Calculated properties

We ran optB88-vdW//rev-vdW-DF2 on Ir(CH2CHCH2)2 adsorbed on Ir(211) (remark: the same calculation in rev-vdW-DF2 missed its lab check) and found that its E_form (ref. Ir(s), CH₄(g), H₂(g)) is 3.05 eV. When an In atom (bonded to 5 O; 3.55 Å from the defect) at interstitial H (charge -1; as a hydroxyl; nearest metals Zn at 2.5 Å, In at 2.6 Å, In at 2.7 Å, In at 3.4 Å and In at 3.6 Å) in amorphous mixed oxide of indium, gallium and zinc in the atomic proportions 10:1:1 is calculated with DFT-r2SCAN (remark: not checked against measurements; a learned potential made the glass; it may ionize in a larger cell; metals trap two of the electrons, and in HSE06 such forms are almost never as stable as charge +1; includes a lasting rearrangement of the glass; without the cell's charged background, about 0.2 eV higher per unit of positive charge; with the core hole its sign may differ), the initial-state contribution to the In 1s binding energy shift from the average over In atoms in the defect-free film is 0.01 eV and the ΔEB(In 1s, initial state) with respect to the same site in the defect-free cell is -0.06 eV. We ran r²SCAN + T-matrix and Boltzmann transport on Hf on C's site in 3C-SiC [F-43m] (neutral, Hf relaxed off the site, like an interstitial beside a vacancy, 1e20 defects/cm³) (remark: this method missed its lab check; may not be converged in the phonon mesh) and found that its relative lowering of the 300 K lattice thermal conductivity is 76 % and its defect-induced thermal resistivity at 300 K is 6.1 m K/kW. We ran DD-r²SCAN on substitutional N on the O site neighboring substitutional N on the O site in rutile tin dioxide (lowest-energy configuration for each charge state) (remark: the supercell may bias an open shell's anisotropy; not checked against measurements) and found that its minimum principal component of the elastic dipole tensor for q = 0 (positive = expansive) is 5.2 eV, its middle principal value of the elastic dipole tensor Pij at q = 0 (positive = expands the crystal) is 8.7 eV and its maximum eigenvalue of the elastic dipole tensor Pij for q = 0 (positive = expansive) is 11.5 eV. When an isolated pair of neutral Mo and Pd atoms (lowest electronic state found, spin-unrestricted) is calculated with scalar-relativistic MP2 (remark: unlike r2SCAN's), the 2M_S at R = 0.5 Å is 4, the 2M_S at R = 0.6 Å is 6 and the 2M_S at R = 1.6 Å is 2. When polar orthorhombic (Pca21) HfO2 with Sn on 12.5% of the cation sites (stress-free, one quasi-random Hf28Sn4O64 cell, lowest unconstrained path found for polarization reversal in 32 formula units) is calculated with HSE06 on r²SCAN+rVV10 geometries (remark: the saddle is unconfirmed), the computed electronic band gap (at the transition state) is 6.01 eV. When an O atom (bonded to 2 Si of the surface; one of 2 alike) of reacted O2 (split into 2 × O (on Si)) on bare NiSi(010), in the setting Pnma, whose b is the shortest axis (coverage 0.89 per nm²) is calculated with RPBE ΔSCF on r²SCAN+rVV10 geometries (remark: not checked against measurements; the thin slab distorts; the surface is metastable, as it has a lower form; other products may be lower), the oxygen 1s core-electron binding energy shift (ΔCEBE) from O bonded to 2 H in gaseous H₂O, after addition of the work function of the surface without adsorbate is -4.97 eV. When interstitial Pt in ZnInGaO4 [R3m] (in the growth that favours it most, with chemical potentials relative to the elements of 0 eV for Pt) is calculated with r²SCAN with HSE06 band edges (remark: a lower state may be missing; not checked against measurements), the formation energy in the +2 charge state with the Fermi level at the valence band maximum is -0.09 eV and the formation energy for EF in the middle of the band gap is 2.94 eV. When a Li interstitial in rhombohedral germanium telluride is calculated with DFT-HSE06 (remark: a lower state may be missing; this method missed its lab check), the maximum stable charge state, q_max is 1 e and the lower end of the stable charge-state range is 0.00 e. We ran transition-state theory on ωB97M-V//r²SCAN+rVV10 on the reaction Mo(cht)(CO)3 → Mo(cht)(CO)2* + CO (Mo(cht)(CO)3 = tricarbonyl(cycloheptatriene)molybdenum) at a full inhibitor layer of trimethoxy(propyl)silane (bound by Si(nPr)(OMe)3 + H* → SiC5H13O2* + CH4O; 2.8 per nm²), less one molecule per cell, on amorphous SiO2 with 4.1 OH per nm² (1.45 nm² cell, gas at 10 Pa) (remark: not checked against measurements; one patch of a glass that a learned potential made; the slab has a lower form; with estimated vibrations) and found that its Arrhenius activation energy for product desorption into the gas phase at 250 °C is 0.24 eV and its log10 of the rate coefficient for desorption of the gaseous product in s⁻¹ at 250 °C is 11.3. We ran DFT-r2SCAN on a Ge•(Si₂Ge) dangling bond near the relaxed Si₀.₂₅Ge₀.₇₅(001)/SiO₂ boundary (0.9 Å into the Si0.25Ge0.75 from interface 1, total charge +1, reaction: Ge-H + H in a bond of the channel → bare Ge + H2) (remark: one path at one site in one model; the same calculation in HSE06 missed its lab check) and found that its forward barrier height is 0.94 eV, its reverse barrier is 0.25 eV and its reaction energy is 0.69 eV. We ran r²SCAN+rVV10 on a freestanding (110)-oriented monoclinic HfO₂ (P21/c) thin film with a thickness of 8 cation layers (added O coverage of 3 per 38 Å² on each face, bound as peroxide) (remark: not checked against measurements) and found that its in-plane surface stress τ in the direction of the 5.25 Å cell vector (positive in tension) is -3.30 N/m, its surface stress σs perpendicular to the 5.25 Å cell vector (negative if compressive) is -1.64 N/m and its surface shear stress magnitude along the 5.25 Å cell vector is 0.66 N/m.